Calculated properties

amorphous Si3N4 with surface densities of 4.3 NH2 and 4.3 NH per nm², reaction [C4H6O2]H* + RuO4 → [C4H6O2]ORuO2(OH)* at a full inhibitor layer of butanoic acid (bound by nPrCOOH + NH2* → C4H7O2* + NH3; 4.3 per nm²), less one molecule per cell,, 10 Pa gas pressure, 1.16 nm² cell / transition-state theory on HSE06-D3(BJ)//r²SCAN+rVV10 (remark: not checked against measurements; its edge-sharing tetrahedra may be unusually reactive; its electronic state is in doubt; one patch of a glass that a learned potential made; the slab has a lower form; with estimated vibrations) / E_a(from adsorbed state, 250 °C) in the Arrhenius rate law 0.82 eV / log10 of the first-order rate constant for reaction of the adsorbed species, in s⁻¹, at 250 °C 4.4 / log10(k_rev/s⁻¹) at 250 °C -9.3 / log10 of the reactive uptake coefficient at 250 °C -8.4
clean TiN(100), reaction Ru(EtCp)2 → C14H17Ru* + H* (by C-H scission, on the surface's metal atoms; Ru(EtCp)2 = bis(ethylcyclopentadienyl)ruthenium) at a full inhibitor layer of CF3COOH (bound by CF3COOH → C2O2F3* + ½ H2; 5.6 per nm²), 10 Pa gas pressure, 1.78 nm² cell / transition-state theory on rev-vdW-DF2//r²SCAN+rVV10 (remark: not checked against measurements; from a constrained structure, not a true saddle; with estimated vibrations) / E_a(from adsorbed state, 250 °C) in the Arrhenius rate law 4.30 eV / log10 of the first-order rate constant for reaction of the adsorbed species, in s⁻¹, at 250 °C -27.9 / log10 of the reactive uptake coefficient at 250 °C -40.5
amorphous SiO2 with 4.1 OH per 100 Å² of surface, reaction [C2H5O]* + MoO2Cl2 → Cl* + [C2H5O]MoO2Cl at a full inhibitor layer of ethanol (bound by EtOH + OH* → C2H5O* + H2O; 3.4 per nm²), 10 Pa gas pressure, 1.45 nm² cell / transition-state theory on ωB97M-V//r²SCAN+rVV10 (remark: not checked against measurements; an unconfirmed saddle; one patch of a glass that a learned potential made; the slab has a lower form; with estimated vibrations) / E_a(from adsorbed state, 400 °C) in the Arrhenius rate law 1.06 eV / log10 of the first-order rate constant for reaction of the adsorbed species, in s⁻¹, at 400 °C 3.7 / log10(k_rev/s⁻¹) at 400 °C 10.0 / log10 of the reactive uptake coefficient at 400 °C -9.2
clean tungsten (110) surface, reaction Hf(OiPr)4 → C12H27HfO4* + H* (by C-H scission; Hf(OiPr)4 = tetraisopropoxohafnium) at a full inhibitor layer of butanethiol (bound by BuSH → C4H9* + S* + ½ H2; 2.7 per nm²), 10 Pa gas pressure, 1.48 nm² cell / transition-state theory on optB88-vdW//r²SCAN+rVV10 (remark: not checked against measurements; an unconfirmed saddle; its electronic state is in doubt; with estimated vibrations) / E_a(from adsorbed state, 250 °C) in the Arrhenius rate law 1.15 eV / log10 of the first-order rate constant for reaction of the adsorbed species, in s⁻¹, at 250 °C -1.5
clean molybdenum (110) surface, reaction Ru(tmm)(CO)3 → C7H5O3Ru* + H* (by C-H scission; Ru(tmm)(CO)3 = tricarbonyl(trimethylenemethane)ruthenium) at a full inhibitor layer of acetylacetone (enol) (bound by Hacac → C5H7O2* + ½ H2; 3.3 per nm²), less one molecule per cell,, 10 Pa gas pressure, 1.54 nm² cell / transition-state theory on optB88-vdW//r²SCAN+rVV10 (remark: not checked against measurements; with estimated vibrations) / E_a(from adsorbed state, 250 °C) in the Arrhenius rate law 0.98 eV / log10 of the first-order rate constant for reaction of the adsorbed species, in s⁻¹, at 250 °C 3.6 / log10(k_rev/s⁻¹) at 250 °C 2.2 / log10 of the reactive uptake coefficient at 250 °C -7.8
bare Ru(0001), reaction Hf(NEtMe)4 → C12H31HfN4* + H* (by C-H scission; Hf(NEtMe)4 = tetrakis(ethylmethylamido)hafnium) at a full inhibitor layer of (dimethylamino)trimethylsilane (bound by SiMe3(NMe2) → SiC5H14N* + ½ H2; 1.9 per nm²), 1.57 nm² cell, gas at 10 Pa / transition-state theory on optB88-vdW//r²SCAN+rVV10 (remark: not checked against measurements; an unconfirmed saddle; the inhibitors move aside, over an unknown barrier; with estimated vibrations) / E_a(from adsorbed state, 250 °C) in the Arrhenius rate law 0.54 eV / log10 of the first-order rate constant for reaction of the adsorbed species, in s⁻¹, at 250 °C 4.5 / log10(k_rev/s⁻¹) at 250 °C 6.3 / log10 of the reactive uptake coefficient at 250 °C -8.5
amorphous Al2O3 with 7.2 OH per nm², reaction O-H* + HfI4 → O-HfI3* + HI, 1.11 nm² cell, gas at 10 Pa / transition-state theory on r²SCAN+rVV10 (remark: this method missed its lab check on sticking probabilities; a higher saddle may lie on the way; a lower path may exist; includes a surface proton's move; one patch of a glass that a learned potential made; other bonds change too; the slab has a lower form) / E_a(from adsorbed state, 250 °C) in the Arrhenius rate law 0.76 eV / log10 of the prefactor of the reaction from the adsorbed state in s⁻¹ at 250 °C 12.5 / log10 of the first-order rate constant for reaction of the adsorbed species, in s⁻¹, at 250 °C 5.2
amorphous TiO2 with 4.1 OH per nm², reaction C5H13O3Si* + H2 → C5H14O3Si + H* at a full inhibitor layer of trimethoxy(propyl)silane (bound by Si(nPr)(OMe)3 + H* → SiC5H13O2* + CH4O; 2.0 per nm²), 1.46 nm² cell, gas at 10 Pa / transition-state theory on r²SCAN+rVV10 (remark: this method missed its lab check on layers' densities and losses; one patch of a glass that a learned potential made; with estimated vibrations) / E_a(from adsorbed state, 250 °C) in the Arrhenius rate law 1.92 eV / log10 of the prefactor of the reaction from the adsorbed state in s⁻¹ at 250 °C 11.3 / log10 of the first-order rate constant for reaction of the adsorbed species, in s⁻¹, at 250 °C -7.2 / log10(k_rev/s⁻¹) at 250 °C 12.3 / E_a for desorption of the gaseous product (Arrhenius, 250 °C) 1.02 eV / log10 of the pre-exponential factor for product desorption in s⁻¹ at 250 °C 21.8
amorphous Ta2O5 with 4.7 OH per 100 Å² of surface, reaction C5H7O2* + H2O → Hacac + OH* at a full inhibitor layer of acetylacetone (enol) (bound by Hacac + OH* → C5H7O2* + H2O; 3.1 per nm²), 10 Pa gas pressure, 1.27 nm² cell / transition-state theory on HSE06-D3(BJ)//r²SCAN+rVV10 (remark: r2SCAN+rVV10 missed its lab check on layers' densities and losses; one patch of a glass that a learned potential made; the slab has a lower form; the top comes before the co-reactant splits; with estimated vibrations) / E_a(from adsorbed state, 250 °C) in the Arrhenius rate law 0.47 eV / log10 of the first-order rate constant for reaction of the adsorbed species, in s⁻¹, at 250 °C 7.5 / log10(k_rev/s⁻¹) at 250 °C 9.3 / log10 of the reactive uptake coefficient at 250 °C -6.3
clean copper (111) surface, reaction FC6H4NH2 → C6H5FN* + H* (by N-H scission), 10 Pa gas pressure, 0.88 nm² cell / transition-state theory on rev-vdW-DF2//r²SCAN+rVV10 (remark: this method missed its lab check on sticking probabilities) / E_a(from adsorbed state, 250 °C) in the Arrhenius rate law 1.36 eV / log10 of the first-order rate constant for reaction of the adsorbed species, in s⁻¹, at 250 °C 0.1 / log10(k_rev/s⁻¹) at 250 °C 4.6 / log10 of the reactive uptake coefficient at 250 °C -9.9
amorphous HfO2 with 6.7 OH per nm², reaction O-H* + HfCl4 → O-HfCl3* + HCl at a full inhibitor layer of 3-hexyne (bound by hexyne + H* → C6H11*; 2.5 per nm²), 1.19 nm² cell, gas at 10 Pa / transition-state theory on ωB97M-V//r²SCAN+rVV10 (remark: not checked against measurements; includes a rearrangement of the surface; one patch of a glass that a learned potential made; with estimated vibrations) / E_a(from adsorbed state, 250 °C) in the Arrhenius rate law 1.37 eV / log10 of the first-order rate constant for reaction of the adsorbed species, in s⁻¹, at 250 °C -0.1 / log10(k_rev/s⁻¹) at 250 °C 11.0 / E_a for desorption of the gaseous product (Arrhenius, 250 °C) 0.16 eV / log10(k_des/s⁻¹) of the gaseous product at 250 °C 12.7 / log10 of the reactive uptake coefficient at 250 °C 0.0
hydroxylated m-ZrO2(-111) slab carrying 4.5 bridging OH per nm², reaction O-H* + MoCl5 → O-MoCl4* + HCl at a full inhibitor layer of acetylacetone (enol) (bound by Hacac + OH* → C5H7O2* + H2O; 3.0 per nm²), 10 Pa gas pressure, 1.33 nm² cell / transition-state theory on optB88-vdW//r²SCAN+rVV10 (remark: not checked against measurements; an unconfirmed saddle; the adsorbed precursor is ionized, so this holds only at about one per cell; with estimated vibrations) / E_a(from adsorbed state, 400 °C) in the Arrhenius rate law 2.06 eV / log10 of the first-order rate constant for reaction of the adsorbed species, in s⁻¹, at 400 °C -3.1